HSE06 ΔSCF on r2SCAN geometries gives an O atom (neighbours Zn at 1.83 Å (which has 3 O), Zn at 1.86 Å (4 O), Zn at 1.91 Å (4 O); 2.89 Å from the defect) at an O vacancy (charge +2; the missing O was bonded to 1 In, 1 Ga and 1 Zn; nearest metals Zn at 2.2 Å, Ga at 3.0 Å, Zn at 3.4 Å, In at 3.4 Å and Zn at 3.4 Å) in low-density non-crystalline InGaZnO4 (mass density 5.24 g/cm³) (remark: not checked against measurements; a learned potential made the glass; the structure isn't a minimum in HSE06; includes a lasting rearrangement of the glass; without the cell's charged background, about 0.2 eV higher per unit of positive charge) a core-level O 1s binding-energy shift (relative to its element's mean in the defect-free film) of -1.07 eV.

HSE06 ΔSCF on r2SCAN geometries predicts that Al substituting for Si adjacent to S substituting for O in α-quartz SiO2 (charge +1, atom: O with 1 Si at 1.73 Å, 1 S at 1.79 Å and 1 Al at 1.87 Å, 1.2 Å from the defect) (remark: such values missed their lab check) has a core-level O 1s binding-energy shift (relative to the perfect crystal) of 2.37 eV.

r2SCAN ΔSCF gives P substituting for Hf in monoclinic HfO2 (charge +1, atom: O with 1 P at 1.54 Å and 2 Hf at 2.59 to 2.71 Å, 1.5 Å from the defect) (remark: such values missed their lab check) a core-level O 1s binding-energy shift (relative to the same site in the perfect crystal) of 1.31 eV, a core-level O 1s binding-energy shift (relative to the mean over O's sites in the perfect crystal) of 1.55 eV, an initial-state part of the O 1s shift (relative to the same site in the perfect crystal) of 0.84 eV and a final-state (screening) part of the O 1s shift (relative to the same site in the perfect crystal) of 0.47 eV.

r2SCAN ΔSCF on HSE06 geometries predicts that an O atom (bonded to 1 Zn at 1.86 Å and 2 Ga at 1.87 to 1.89 Å; 1.8 Å into the amorphous InGaZnO4 from the interface) in a stack of a-SiO2-coated a-InGaZnO4 (model structure 2) (remark: atoms' shifts narrowly missed their lab check; one small model of the interface) has a core-level O 1s binding-energy shift (relative to the mean line inside the amorphous InGaZnO4) of 0.69 eV.

PBEsol ΔSCF on HSE06+D3(BJ) geometries predicts that an O atom (bonded to 3 Hf at 2.05 to 2.29 Å; 6.3 Å into the amorphous HfO2 from the interface) in a stack of HfO2 (amorphous) on WS2 (monolayer) (remark: atoms' shifts narrowly missed their lab check; one small model of the interface) has a core-level O 1s binding-energy shift (relative to the mean line inside the amorphous HfO2) of -0.30 eV, an initial-state part of the O 1s shift (relative to the mean line inside the amorphous HfO2) of -0.18 eV and a final-state (screening) part of the O 1s shift (relative to the mean line inside the amorphous HfO2) of -0.12 eV.

PBEsol ΔSCF on r2SCAN geometries gives Hf substituting for Ge in rutile GeO2 (#136) (charge 0, atom: O with 2 Ge at 1.86 to 1.87 Å and 1 Hf at 2.03 Å, 2.0 Å from the defect) (remark: such values missed their lab check) a core-level O 1s binding-energy shift (relative to the perfect crystal) of -0.28 eV.

LAK ΔSCF on r2SCAN geometries gives an O atom (of a hydroxyl; neighbours Ga at 1.94 Å (which has 4 O), Zn at 2.19 Å (5 O), Zn at 2.31 Å (4 O); H at 0.973 Å; 0.97 Å from the defect) at interstitial H (charge +1; as a hydroxyl; nearest metals Zn at 2.4 Å, Ga at 2.5 Å, In at 2.7 Å, Zn at 2.8 Å and Ga at 3.1 Å) in amorphous oxide with a metal composition of In:Ga:Zn = 2:1:1 (remark: a learned potential made the glass; without the cell's charged background, about 0.2 eV higher per unit of positive charge) a core-level O 1s binding-energy shift (relative to its element's mean in the defect-free film) of 2.00 eV.

RPBE ΔSCF on r2SCAN+rVV10 geometries predicts that an O atom (bonded to C, and to 2 Mo of the surface) of intact adsorbed RuCpEt(CO)2 on adsorbate-free Mo (110) facet (θ = 0.89 nm⁻²) (remark: not checked against measurements) has a core-level O 1s binding-energy shift (relative to O bonded to C in gaseous RuCpEt(CO)2, after adding the adsorbate-free surface's work function) of -2.75 eV.

HSE06 ΔSCF predicts that an O atom (bonded to 1 Zn at 1.99 Å and 2 Hf at 1.99 to 2.14 Å; at the interface) in a stack of amorphous InGa3Zn2O8 with an amorphous HfO2 overlayer (remark: atoms' shifts narrowly missed their lab check; one small model of the interface) has a core-level O 1s binding-energy shift (relative to the mean line inside the amorphous InGa3Zn2O8) of -0.85 eV.

r2SCAN ΔSCF on HSE06 geometries gives an O atom (bonded to 2 Al at 1.84 to 1.94 Å and 2 Zn at 2.04 to 2.09 Å; 3.1 Å from the defect's centre; 0.1 Å into the amorphous Al2O3 from the interface) at C on O's site with added H (charge 0; spin moment 1 μB; 1.4 Å into the amorphous InGaZn4O7 from the interface) in a stack of amorphous InGaZn4O7 with an amorphous Al2O3 overlayer (remark: atoms' shifts narrowly missed their lab check; one small model of the interface; the mean of any spin-split line; includes a wider rearrangement of the stack; a lower structure may be missing; includes this model's interface dipole) a core-level O 1s binding-energy shift (relative to the mean line inside the amorphous InGaZn4O7 without the defect) of 0.20 eV.

LAK ΔSCF on r2SCAN geometries predicts that an O atom (of a hydroxyl; neighbours Zn at 2.04 Å (which has 5 O), In at 2.14 Å (5 O), Zn at 2.14 Å (4 O); H at 1.017 Å; 1.02 Å from the defect) at interstitial H (charge -1; as a hydroxyl; nearest metals Zn at 2.3 Å, Zn at 2.3 Å, In at 2.5 Å, Zn at 2.6 Å and Zn at 2.6 Å) in amorphous In-Zn-O with In:Zn = 1:5 (remark: a learned potential made the glass; it may ionize in a larger cell; metals trap two of the electrons, and in HSE06 such forms are almost never as stable as charge +1; includes a lasting rearrangement of the glass; without the cell's charged background, about 0.2 eV higher per unit of positive charge) has a core-level O 1s binding-energy shift (relative to its element's mean in the defect-free film) of 1.33 eV.

HSE06 ΔSCF gives an O atom (bonded to 3 Al at 1.75 to 1.87 Å; 1.4 Å into the amorphous Al2O3 from the interface) in a stack of cation-terminated In0.5Ga0.5As(001)/Al2O3 heterostructure (remark: atoms' shifts narrowly missed their lab check; one small model of the interface; the alloy is an ordered stand-in) a core-level O 1s binding-energy shift (relative to the mean line inside the amorphous Al2O3) of -0.69 eV.

HSE06 ΔSCF on r2SCAN geometries gives an O atom (neighbours Zn at 2.01 Å (which has 4 O), Zn at 2.02 Å (4 O), Zn at 2.05 Å (4 O), Zn at 2.07 Å (4 O); 1.93 Å from the defect) at an O vacancy (charge +2; the missing O was bonded to 4 Zn; nearest metals Zn at 2.0 Å, Zn at 2.1 Å, Zn at 2.2 Å, Zn at 2.8 Å and Zn at 3.3 Å) in amorphous In-Ga-Zn oxide (In:Ga:Zn = 1:1:4) (remark: not checked against measurements; a learned potential made the glass; without the cell's charged background, about 0.2 eV higher per unit of positive charge) a core-level O 1s binding-energy shift (relative to its element's mean in the defect-free film) of -0.08 eV.

HSE06 ΔSCF on r2SCAN geometries gives the O atom (of those within 4 Å) whose 1s level changes most at an O vacancy holding one H (charge -1; with two electrons trapped on metals) in amorphous Ga2O3 (remark: not checked against measurements; a learned potential made the glass; without the cell's charged background, about 0.2 eV higher per unit of positive charge; some sites include a lasting rearrangement of the glass; most sites are probably less stable than at charge +1) a core-level O 1s binding-energy shift (relative to its element's mean in the defect-free film, mean over 12 sites) of -0.40 eV, a core-level O 1s binding-energy shift (relative to its element's mean in the defect-free film, lowest of 12 sites) of -1.10 eV and a core-level O 1s binding-energy shift (relative to its element's mean in the defect-free film, highest of 12 sites) of 0.53 eV.

LAK ΔSCF on r2SCAN geometries gives an O atom (neighbours Ga at 1.86 Å (which has 5 O), Ga at 1.87 Å (4 O), Ga at 1.90 Å (5 O); 3.82 Å from the defect) at an O vacancy (charge 0; the missing O was bonded to 3 Ga; nearest metals Ga at 1.5 Å, Ga at 1.8 Å, Ga at 2.1 Å, Ga at 3.2 Å and Ga at 3.5 Å) in amorphous In-Ga oxide (In:Ga = 1:5) (remark: not checked against measurements; a learned potential made the glass) a core-level O 1s binding-energy shift (relative to its element's mean in the defect-free film) of 0.57 eV.

HSE06 ΔSCF on r2SCAN geometries gives an O atom (neighbours Ga at 1.87 Å (which has 4 O), Ga at 1.92 Å (4 O), Ga at 1.92 Å (4 O); 2.65 Å from the defect) at an O vacancy holding one H (charge +1; as H on metal; the missing O was bonded to 2 In and 2 Ga; nearest metals Ga at 2.1 Å, In at 2.2 Å, In at 2.2 Å, Ga at 2.4 Å and In at 3.5 Å) in amorphous oxide with a metal composition of In:Ga:Zn = 3:2:1 (remark: not checked against measurements; a learned potential made the glass; without the cell's charged background, about 0.2 eV higher per unit of positive charge) a core-level O 1s binding-energy shift (relative to its element's mean in the defect-free film) of 1.15 eV.